Ce(HPO3)2 in P-3m1, #164; the Bethe-Salpeter equation (on r2SCAN's bands); total oscillator strength of the lowest bright exciton 0.13 per nm³; singlet–triplet exchange splitting of the lowest exciton 0.700 meV; oscillator strength f of the lowest-energy bright exciton, maximized over light polarization 0.2 per nm³; lowest singlet exciton binding energy from the Bethe–Salpeter equation 1.291 eV; energy of the first bright exciton relative to the lowest singlet exciton 164 meV
Pb2(BO3)Br in P321, #150; the Bethe-Salpeter equation (on r2SCAN's bands); total oscillator strength of the lowest bright exciton 3.88 per nm³; singlet–triplet exchange splitting of the lowest exciton 198.1 meV; oscillator strength f of the lowest-energy bright exciton, maximized over light polarization 5.8 per nm³; lowest singlet exciton binding energy from the Bethe–Salpeter equation 0.485 eV; energy of the first bright exciton relative to the lowest singlet exciton 0.000 meV
KZn2(BO3)Cl2 in R32, #155; the Bethe-Salpeter equation (on r2SCAN's bands); total oscillator strength of the lowest bright exciton 2.51 per nm³; singlet–triplet exchange splitting of the lowest exciton 192.9 meV; oscillator strength f of the lowest-energy bright exciton, maximized over light polarization 3.8 per nm³; lowest singlet exciton binding energy from the Bethe–Salpeter equation 1.147 eV; energy of the first bright exciton relative to the lowest singlet exciton 0.000 meV; splitting between the lowest singlet and the first non-dark singlet 0.000 meV
KCoTiO4 in C2; the Bethe-Salpeter equation (on r2SCAN's bands); total oscillator strength of the lowest bright exciton 0.21 per nm³; singlet–triplet exchange splitting of the lowest exciton 613.9 meV; oscillator strength f of the lowest-energy bright exciton, maximized over light polarization 0.6 per nm³; lowest singlet exciton binding energy from the Bethe–Salpeter equation 1.557 eV; energy of the first bright exciton relative to the lowest singlet exciton 809 meV; splitting between the lowest singlet and the first non-dark singlet 716 meV
silver(I) nitrite in Imm2, #44; the Bethe-Salpeter equation (on r2SCAN's bands); total oscillator strength of the lowest bright exciton 1.45 per nm³; singlet–triplet exchange splitting of the lowest exciton 696.6 meV; oscillator strength f of the lowest-energy bright exciton, maximized over light polarization 4.4 per nm³; lowest singlet exciton binding energy from the Bethe–Salpeter equation 1.489 eV; energy of the first bright exciton relative to the lowest singlet exciton 696 meV
chromium(VI) fluoride in R-3, #148; the Bethe-Salpeter equation (on r2SCAN's bands); total oscillator strength of the lowest bright exciton 0.11 per nm³; singlet–triplet exchange splitting of the lowest exciton 596.7 meV; lowest singlet exciton binding energy from the Bethe–Salpeter equation 3.037 eV; energy of the first bright exciton relative to the lowest singlet exciton 689 meV
YBr3 in R-3; the Bethe-Salpeter equation (on r2SCAN's bands); total oscillator strength of the lowest bright exciton 0.80 per nm³; singlet–triplet exchange splitting of the lowest exciton 77.1 meV; oscillator strength f of the lowest-energy bright exciton, maximized over light polarization 1.2 per nm³; lowest singlet exciton binding energy from the Bethe–Salpeter equation 1.211 eV; energy of the first bright exciton relative to the lowest singlet exciton 219 meV
KAs4O6Br in P6/mmm; the Bethe-Salpeter equation (on r2SCAN's bands); total oscillator strength of the lowest bright exciton 6.33 per nm³; singlet–triplet exchange splitting of the lowest exciton 500.4 meV; lowest singlet exciton binding energy from the Bethe–Salpeter equation 0.690 eV; energy of the first bright exciton relative to the lowest singlet exciton 0.000 meV
Cs2Ga2As2O7 in Imm2, #44; the Bethe-Salpeter equation (on r2SCAN's bands); total oscillator strength of the lowest bright exciton 1.60 per nm³; singlet–triplet exchange splitting of the lowest exciton 915.4 meV; oscillator strength f of the lowest-energy bright exciton, maximized over light polarization 4.8 per nm³; lowest singlet exciton binding energy from the Bethe–Salpeter equation 1.045 eV; energy of the first bright exciton relative to the lowest singlet exciton 247 meV
BeGeN2 in Pna21; the Bethe-Salpeter equation (on r2SCAN's bands); total oscillator strength of the lowest bright exciton 0.32 per nm³; oscillator strength f of the lowest-energy bright exciton, maximized over light polarization 1.0 per nm³; lowest singlet exciton binding energy from the Bethe–Salpeter equation 0.174 eV; energy of the first bright exciton relative to the lowest singlet exciton 0.000 meV; splitting between the lowest singlet and the first non-dark singlet 0.000 meV
scandium thiophosphate in P-1, #2; the Bethe-Salpeter equation (on r2SCAN's bands); total oscillator strength of the lowest bright exciton 0.18 per nm³; singlet–triplet exchange splitting of the lowest exciton 78.2 meV; oscillator strength f of the lowest-energy bright exciton, maximized over light polarization 0.5 per nm³; lowest singlet exciton binding energy from the Bethe–Salpeter equation 0.463 eV; energy of the first bright exciton relative to the lowest singlet exciton 5 meV
RbCO2N6 in P-1, #2; the Bethe-Salpeter equation (on r2SCAN's bands); total oscillator strength of the lowest bright exciton 0.43 per nm³; singlet–triplet exchange splitting of the lowest exciton 654.7 meV; oscillator strength f of the lowest-energy bright exciton, maximized over light polarization 1.3 per nm³; lowest singlet exciton binding energy from the Bethe–Salpeter equation 2.278 eV; offset of the lowest optically bright exciton above S_1 371 meV
In(NH3)2F3 in C2/m, #12; the Bethe-Salpeter equation (on r2SCAN's bands); total oscillator strength of the lowest bright exciton 3.37 per nm³; singlet–triplet exchange splitting of the lowest exciton 662.3 meV; oscillator strength f of the lowest-energy bright exciton, maximized over light polarization 10.1 per nm³; lowest singlet exciton binding energy from the Bethe–Salpeter equation 1.286 eV; energy of the first bright exciton relative to the lowest singlet exciton 298 meV
magnesium mercury tantalum oxide Mg7HgTa4O18 in P3, #143; the Bethe-Salpeter equation (on r2SCAN's bands); total oscillator strength of the lowest bright exciton 0.47 per nm³; singlet–triplet exchange splitting of the lowest exciton 370.8 meV; oscillator strength f of the lowest-energy bright exciton, maximized over light polarization 0.7 per nm³; lowest singlet exciton binding energy from the Bethe–Salpeter equation 0.591 eV; energy of the first bright exciton relative to the lowest singlet exciton 0.000 meV; splitting between the lowest singlet and the first non-dark singlet 0.000 meV
Cs3CdBr5 in I4/mcm; the Bethe-Salpeter equation (on r2SCAN's bands); total oscillator strength of the lowest bright exciton 0.64 per nm³; singlet–triplet exchange splitting of the lowest exciton 274.7 meV; oscillator strength f of the lowest-energy bright exciton, maximized over light polarization 1.0 per nm³; lowest singlet exciton binding energy from the Bethe–Salpeter equation 0.604 eV; energy of the first bright exciton relative to the lowest singlet exciton 0.000 meV
lithium zinc titanium oxide Li2ZnTi3O8 in R3m, #160; the Bethe-Salpeter equation (on r2SCAN's bands); total oscillator strength of the lowest bright exciton 0.45 per nm³; singlet–triplet exchange splitting of the lowest exciton 39.3 meV; oscillator strength f of the lowest-energy bright exciton, maximized over light polarization 0.7 per nm³; lowest singlet exciton binding energy from the Bethe–Salpeter equation 0.688 eV; energy of the first bright exciton relative to the lowest singlet exciton 29 meV
Ag2AsOF5 in Imm2, #44; the Bethe-Salpeter equation (on r2SCAN's bands); total oscillator strength of the lowest bright exciton 0.11 per nm³; singlet–triplet exchange splitting of the lowest exciton 402.9 meV; oscillator strength f of the lowest-energy bright exciton, maximized over light polarization 0.3 per nm³; lowest singlet exciton binding energy from the Bethe–Salpeter equation 1.329 eV; energy of the first bright exciton relative to the lowest singlet exciton 244 meV; splitting between the lowest singlet and the first non-dark singlet 0.000 meV
Hg3HfSe2F6 in P-3m1, #164; the Bethe-Salpeter equation (on r2SCAN's bands); total oscillator strength of the lowest bright exciton 8.22 per nm³; singlet–triplet exchange splitting of the lowest exciton 400.6 meV; oscillator strength f of the lowest-energy bright exciton, maximized over light polarization 12.3 per nm³; lowest singlet exciton binding energy from the Bethe–Salpeter equation 0.510 eV; energy of the first bright exciton relative to the lowest singlet exciton 0.000 meV
LiBeB4N5 in Pbcm, #57; the Bethe-Salpeter equation (on r2SCAN's bands); total oscillator strength of the lowest bright exciton 4.31 per nm³; singlet–triplet exchange splitting of the lowest exciton 156.2 meV; oscillator strength f of the lowest-energy bright exciton, maximized over light polarization 12.9 per nm³; lowest singlet exciton binding energy from the Bethe–Salpeter equation 0.819 eV; energy of the first bright exciton relative to the lowest singlet exciton 0.000 meV; splitting between the lowest singlet and the first non-dark singlet 0.000 meV
cesium silver scandium chloride Cs2AgScCl6 in Fm-3m, #225; the Bethe-Salpeter equation (on r2SCAN's bands); total oscillator strength of the lowest bright exciton 0.71 per nm³; singlet–triplet exchange splitting of the lowest exciton 212.0 meV; lowest singlet exciton binding energy from the Bethe–Salpeter equation 0.991 eV; energy of the first bright exciton relative to the lowest singlet exciton 40 meV
ditantalum pentoxide in C2, #5; the Bethe-Salpeter equation (on r2SCAN's bands); total oscillator strength of the lowest bright exciton 0.64 per nm³; singlet–triplet exchange splitting of the lowest exciton 53.9 meV; lowest singlet exciton binding energy from the Bethe–Salpeter equation 0.567 eV; energy of the first bright exciton relative to the lowest singlet exciton 0.000 meV
cadmium aluminum chloride CdAlCl4 in P-1, #2; the Bethe-Salpeter equation (on r2SCAN's bands); total oscillator strength of the lowest bright exciton 2.39 per nm³; singlet–triplet exchange splitting of the lowest exciton 1229.4 meV; oscillator strength f of the lowest-energy bright exciton, maximized over light polarization 7.2 per nm³; lowest singlet exciton binding energy from the Bethe–Salpeter equation 1.022 eV; energy of the first bright exciton relative to the lowest singlet exciton 0.000 meV; splitting between the lowest singlet and the first non-dark singlet 0.000 meV
KNa4Cl5 in P63/mmc; the Bethe-Salpeter equation (on r2SCAN's bands); total oscillator strength of the lowest bright exciton 3.96 per nm³; singlet–triplet exchange splitting of the lowest exciton 103.6 meV; oscillator strength f of the lowest-energy bright exciton, maximized over light polarization 5.9 per nm³; lowest singlet exciton binding energy from the Bethe–Salpeter equation 0.964 eV; energy of the first bright exciton relative to the lowest singlet exciton 27 meV; splitting between the lowest singlet and the first non-dark singlet 27 meV
Hg2BOF3 in P21/m, #11; the Bethe-Salpeter equation (on r2SCAN's bands); total oscillator strength of the lowest bright exciton 3.14 per nm³; singlet–triplet exchange splitting of the lowest exciton 451.0 meV; oscillator strength f of the lowest-energy bright exciton, maximized over light polarization 9.4 per nm³; lowest singlet exciton binding energy from the Bethe–Salpeter equation 0.819 eV; energy of the first bright exciton relative to the lowest singlet exciton 0.000 meV; splitting between the lowest singlet and the first non-dark singlet 0.000 meV
LiI·H2O in Pmma; the Bethe-Salpeter equation (on r2SCAN's bands); total oscillator strength of the lowest bright exciton 2.08 per nm³; singlet–triplet exchange splitting of the lowest exciton 131.8 meV; lowest singlet exciton binding energy from the Bethe–Salpeter equation 0.545 eV; energy of the first bright exciton relative to the lowest singlet exciton 69 meV
mercury cadmium chloride Hg2CdCl4 in C2/m, #12; the Bethe-Salpeter equation (on r2SCAN's bands); total oscillator strength of the lowest bright exciton 5.32 per nm³; singlet–triplet exchange splitting of the lowest exciton 340.0 meV; oscillator strength f of the lowest-energy bright exciton, maximized over light polarization 16.0 per nm³; lowest singlet exciton binding energy from the Bethe–Salpeter equation 0.575 eV; energy of the first bright exciton relative to the lowest singlet exciton 289 meV
LiSr2NH2 in Pnma; the Bethe-Salpeter equation (on r2SCAN's bands); total oscillator strength of the lowest bright exciton 0.48 per nm³; singlet–triplet exchange splitting of the lowest exciton 86.8 meV; oscillator strength f of the lowest-energy bright exciton, maximized over light polarization 1.5 per nm³; lowest singlet exciton binding energy from the Bethe–Salpeter equation 0.754 eV; energy of the first bright exciton relative to the lowest singlet exciton 155 meV; splitting between the lowest singlet and the first non-dark singlet 155 meV
lithium cerium iodide Li2CeI6 in P-31m, #162; the Bethe-Salpeter equation (on r2SCAN's bands); total oscillator strength of the lowest bright exciton 0.31 per nm³; singlet–triplet exchange splitting of the lowest exciton 20.0 meV; lowest singlet exciton binding energy from the Bethe–Salpeter equation 0.762 eV; energy of the first bright exciton relative to the lowest singlet exciton 225 meV
sodium lithium titanium sulfide Na2Li2TiS4 in I-42m, #121; the Bethe-Salpeter equation (on r2SCAN's bands); total oscillator strength of the lowest bright exciton 0.63 per nm³; singlet–triplet exchange splitting of the lowest exciton 230.3 meV; oscillator strength f of the lowest-energy bright exciton, maximized over light polarization 0.9 per nm³; lowest singlet exciton binding energy from the Bethe–Salpeter equation 1.778 eV; energy of the first bright exciton relative to the lowest singlet exciton 205 meV; splitting between the lowest singlet and the first non-dark singlet 205 meV
barium niobium oxide Ba4Nb2O9 in P63/m, #176; the Bethe-Salpeter equation (on r2SCAN's bands); total oscillator strength of the lowest bright exciton 0.11 per nm³; singlet–triplet exchange splitting of the lowest exciton 120.9 meV; oscillator strength f of the lowest-energy bright exciton, maximized over light polarization 0.3 per nm³; lowest singlet exciton binding energy from the Bethe–Salpeter equation 1.250 eV; energy of the first bright exciton relative to the lowest singlet exciton 419 meV; splitting between the lowest singlet and the first non-dark singlet 219 meV
Pb3P4O13 in P-1; the Bethe-Salpeter equation (on r2SCAN's bands); total oscillator strength of the lowest bright exciton 0.58 per nm³; singlet–triplet exchange splitting of the lowest exciton 372.4 meV; oscillator strength f of the lowest-energy bright exciton, maximized over light polarization 1.7 per nm³; lowest singlet exciton binding energy from the Bethe–Salpeter equation 0.672 eV; energy of the first bright exciton relative to the lowest singlet exciton 62 meV; splitting between the lowest singlet and the first non-dark singlet 62 meV
caesium hexafluoroantimonate in R-3, #148; the Bethe-Salpeter equation (on r2SCAN's bands); total oscillator strength of the lowest bright exciton 2.14 per nm³; singlet–triplet exchange splitting of the lowest exciton 376.0 meV; oscillator strength f of the lowest-energy bright exciton, maximized over light polarization 3.2 per nm³; lowest singlet exciton binding energy from the Bethe–Salpeter equation 3.341 eV; energy of the first bright exciton relative to the lowest singlet exciton 857 meV